Computed values

Crystal, Space group, Case, Method, Strain energy [meV/atom], Direction-averaged in-plane stress σip (positive for tension) [GPa]
Sn₆S, P3̄1c, (0001)-plane biaxial strain: -0.5%, GFN1-xTB (tight binding), 0.702, -1.353
TiHf₃C₃N, R3m, (0001)-plane biaxial strain: +1%, MACE-MPA-0 (machine-learned potential), 4.421, 5.910